Computed values

| Crystal | Symmetry | Functional | Calculated least direct gap [eV] |
|---|---|---|---|
| monoclinic ScOF | P21/c | DFT-HSE06 | 6.53 |